Calculated properties

At the r2SCAN on r2SCAN+rVV10 geometries level, a C atom (bonded to O and 2 C, and to N of the surface) of intact adsorbed hexafluoroacetylacetone (enol) on aminated m-HfO2(001) (3.8 μ-NH2 nm⁻², 3.8 μ-OH nm⁻²) (at a coverage of 0.95/nm²) (remark: the surface is metastable, as it has a lower form; at best metastable, as a reacted form is lower; a bond of the surface opens) shows a Bader charge of C (ground state) of 0.97 e, a Bader charge of C (with the core hole, counting its charge) of -0.16 e and an adsorbate's gain of Bader electrons with the core hole (which overstates the charge transfer) of 0.59.
According to r2SCAN on r2SCAN+rVV10 geometries, a C atom (in CHCoO2; bonded to H, 2 O and Co) of the adsorbed product of the step O-Co(C5H5)* + HCOOH → O-Co(O2CH)* + CpH (earlier: CoCp2 binds at O-H and loses Cp as CpH) on α-cristobalite SiO2(101) with 4.9 single silanols per nm² (coverage 0.61 per nm²) (remark: the product may have lower forms) has a Bader charge of C (ground state) of 1.65 e and a local spin moment of C (ground state) of 0.01 μB.